DFT results

Formula; System; Method; Remark; Result
a-InGaZnO4 (cooling rate 3 K/ps); O atom (bonded to 2 Ga and 1 Zn at 1.86 to 2.00 Å), sample 3, generated by quenching, no defect introduced; LAK on r2SCAN geometries; "such values missed their lab check; a learned potential made the glass"; ¹⁷O quadrupole coupling C_Q (eQV_zz/h) 3.03 MHz
amorphous 1:3:2 indium-gallium-zinc oxide; O atom (bonded to 1 In and 2 Ga at 1.84 to 2.21 Å), sample 4, generated by quenching, no defect introduced; HSE06 on r2SCAN geometries; "such values missed their lab check; a learned potential made the glass"; ¹⁷O quadrupole coupling C_Q (eQV_zz/h) 5.57 MHz
amorphous indium gallium oxide with an atomic In:Ga ratio of 2:1; "O atom (bonded to 2 In and 1 Ga; 3.33 Å from the defect) (the lower in coupling of 2 such) at an O vacancy holding two H (charge +2; as one H on metal and a hydroxyl; the missing O was bonded to 3 In and 1 Ga; nearest metals In at 2.1 Å, Ga at 2.1 Å, In at 2.4 Å, In at 2.6 Å and In at 3.3 Å)"; r²SCAN; "such values missed their lab check; a learned potential made the glass"; "¹⁷O quadrupole coupling C_Q (eQV_zz/h) 2.94 MHz; quadrupolar asymmetry parameter η_Q 0.61"
amorphous 1:2:1 indium-gallium-zinc oxide; O atom (bonded to 3 Ga at 1.83 to 2.03 Å), sample 2, generated by quenching, no defect introduced; r2SCAN with semicore states; "such values missed their lab check; a learned potential made the glass"; ¹⁷O quadrupole coupling C_Q (eQV_zz/h) 5.23 MHz
amorphous 2:1:2 indium-gallium-zinc oxide; "O atom (bonded to 2 In and 1 Zn; 2.39 Å from the defect) at interstitial H (charge -1; as H on metal; nearest metals Zn at 1.7 Å, In at 1.8 Å, In at 2.4 Å, In at 3.1 Å and Zn at 3.6 Å)"; r²SCAN; "such values missed their lab check; a learned potential made the glass; usually not the lowest form at this charge"; "¹⁷O quadrupole coupling C_Q (eQV_zz/h) 4.02 MHz; quadrupolar asymmetry parameter η_Q 0.20"
amorphous 10:1:1 indium-gallium-zinc oxide; "O atom (bonded to 2 In and 1 Ga; 3.03 Å from the defect) at interstitial H (charge -1; as H on metal; nearest metals In at 1.9 Å, In at 2.0 Å, Ga at 2.8 Å, Ga at 3.0 Å and In at 3.1 Å)"; r²SCAN; "such values missed their lab check; a learned potential made the glass; usually not the lowest form at this charge"; "¹⁷O quadrupole coupling C_Q (eQV_zz/h) 2.42 MHz; quadrupolar asymmetry parameter η_Q 0.26"
amorphous 4:1:1 indium-gallium-zinc oxide; "O atom (bonded to 2 In and 1 Ga; 3.00 Å from the defect) at an O vacancy holding one H (charge -1; as H on metal; the missing O was bonded to 2 In and 2 Ga; nearest metals Ga at 1.8 Å, Ga at 2.2 Å, In at 2.3 Å, In at 2.3 Å and Ga at 3.4 Å)"; HSE06 on r2SCAN geometries; "such values missed their lab check; a learned potential made the glass; the structure isn't a minimum in HSE06; it may ionize in a larger cell; metals trap two of the electrons, and in HSE06 such forms are almost never as stable as charge +1"; ¹⁷O quadrupole coupling C_Q (eQV_zz/h) 4.15 MHz
amorphous In-Zn oxide (In:Zn = 1:1); O atom (bonded to 1 In and 3 Zn at 1.95 to 2.48 Å), defect-free, quenched sample 4; LAK on r2SCAN geometries; "such values missed their lab check; a learned potential made the glass; the sign means little, as η is near 1"; ¹⁷O quadrupole coupling C_Q (eQV_zz/h) -3.86 MHz
amorphous 4:2:3 indium-gallium-zinc oxide; "O atom (bonded to 1 In, 1 Ga and 1 Zn; 2.50 Å from the defect) at an O vacancy holding two H (charge 0; as two H on metals; the missing O was bonded to 3 In; nearest metals In at 2.0 Å, In at 2.2 Å, In at 2.3 Å, Ga at 3.0 Å and Zn at 3.1 Å)"; HSE06 on r2SCAN geometries; "such values missed their lab check; a learned potential made the glass"; ¹⁷O quadrupole coupling C_Q (eQV_zz/h) 5.17 MHz
amorphous indium gallium oxide with an atomic In:Ga ratio of 1:1; "O atom (bonded to 3 In and 1 Ga; 3.89 Å from the defect) at an O vacancy holding one H (charge +1; as H on metal; the missing O was bonded to 1 In and 3 Ga; nearest metals Ga at 1.8 Å, In at 2.0 Å, Ga at 2.5 Å, Ga at 2.7 Å and Ga at 3.0 Å)"; LAK on r2SCAN geometries; "such values missed their lab check; a learned potential made the glass"; ¹⁷O quadrupole coupling C_Q (eQV_zz/h) 2.92 MHz
amorphous 1:1:4 indium-gallium-zinc oxide; O atom (bonded to 1 In and 3 Zn at 1.96 to 2.41 Å), sample 3, generated by quenching, no defect introduced; HSE06 on r2SCAN geometries; "such values missed their lab check; a learned potential made the glass"; ¹⁷O quadrupole coupling C_Q (eQV_zz/h) -2.89 MHz
amorphous 2:2:1 indium-gallium-zinc oxide; O atom (bonded to 1 In, 1 Ga and 1 Zn at 1.81 to 2.11 Å), sample 3, generated by quenching, no defect introduced; r2SCAN with semicore states; "such values missed their lab check; a learned potential made the glass"; ¹⁷O quadrupole coupling C_Q (eQV_zz/h) 4.60 MHz